Calculated properties

r2SCAN+U predicts that Li4Fe3TiO8 in C2/m has a net moment of 0.00 μB per atom.

HSEsol predicts that ordered Mg0.5Zn0.5GeP2 in I-4 has a net moment of 0.00 μB per atom.

r2SCAN meta-GGA predicts that CaCuIn2 in Cmcm has a net moment of 0.00 μB per atom.

r2SCAN+rVV10 predicts that BaAcTeF3 in P4/nmm has a net moment of 0.00 μB per atom.

r2SCAN+U gives Ra2HfWO6 in P4/mbm a net moment of 0.00 μB per atom.

GGA-PBE predicts that NaAgS in Fddd has a net moment of 0.00 μB per atom.

GGA-PBE gives cubic Laves phase LaRu2 a net moment of 0.00 μB per atom.

r2SCAN meta-GGA gives ordered Mg0.5Zn0.5TiO3 in R-3 a net moment of 0.00 μB per atom.

r2SCAN meta-GGA gives Fe2AlSi in Fm-3m (remark: the magnetic order is undecided) a net moment of 0.09 μB per atom.

r2SCAN meta-GGA gives Ba2CdSb2 in Ibam a net moment of 0.00 μB per atom.

GGA-PBE gives HfVCoAl in F-43m a net moment of 0.75 μB per atom.

r2SCAN+D4 predicts that Li2GdBiI6 in P2_1/m (remark: the magnetic order is undecided) has a net moment of 0.00 μB per atom.